DFT results

Formula  Space group  Method  Result
HgK3Cs3Cl8  R-3m, #166  r²SCAN+rVV10  mean Cs Bader volume 38.1 Å^3; mean K Bader volume 21.6 Å^3; mean Hg Bader volume 20.4 Å^3; mean Cl Bader volume 35.8 Å^3
TlNi(SO4)2  C2/m  r²SCAN+U  degree of spin polarization of the current 100 %
AlY4SeS2  P2/m, #10  r2SCAN  mean Y Bader volume 16.4 Å^3; mean Al Bader volume 33.7 Å^3; mean Se Bader volume 31.4 Å^3; mean S Bader volume 28.2 Å^3
ZnCuPd3  Cmcm, #63  r2SCAN  mean Bader charge on palladium atoms -0.26 e; mean Bader charge on copper atoms 0.24 e; mean Bader charge on zinc atoms 0.53 e
Co2As2O5  P-1, #2  r²SCAN+U  density of states effective mass for electrons 7.8 m0; effective DOS N_c (T = 300 K) 5.5e+20 cm^-3; energy offset of the next same-spin conduction band 0.10 eV; energy separation to the opposite-spin conduction band minimum 0.26 eV; effective hole mass 12 m0; hole DOS effective mass 7.4 m0
Sr2Pd3InSn4  P-4m2  r2SCAN  plasma energy 4.67 eV; r.m.s. Fermi speed 7.06 ×10⁵ m/s; resistivity–mean free path product (ρλ) 16.4 ×10⁻¹⁶ Ω m²; min. plasma freq. 3.48 eV; largest intraband plasma frequency 5.16 eV; ρ_0λ along the best axis 13.6 ×10⁻¹⁶ Ω m²
TlSeS  C2  HSE06  calculated minimum direct band gap 1.67 eV; calculated band-gap energy (incl. SOC) 1.24 eV; calculated smallest same-k valence-to-conduction gap with SOC 1.50 eV
SnMn5O8  C2, #5  r²SCAN+U  E_f -1.95 eV per atom
Zr4ScN4  I4/m, #87  r2SCAN  mean Sc Bader volume 11.4 Å^3; mean Zr Bader volume 14.2 Å^3; mean N Bader volume 13.1 Å^3
Sr2AgBi2  C2/m  r²SCAN+rVV10  second-order elastic constant C46 -1.0 GPa
Ni3Ti2Zr3  P63/mcm, #193  r2SCAN  mean Zr Bader volume 17.0 Å^3; mean Ti Bader volume 11.2 Å^3; mean Ni Bader volume 19.7 Å^3
barium metaniobate (BaNb2O6)  Pmma, #51  r2SCAN  density of states effective mass for electrons 2.0 m0; effective DOS N_c (T = 300 K) 7.1e+19 cm^-3; CB1–CB2 separation 0.00 eV; effective hole mass 3.3 m0; hole DOS effective mass 5.3 m0; effective density of states at the valence band edge at 300 K 3.1e+20 cm^-3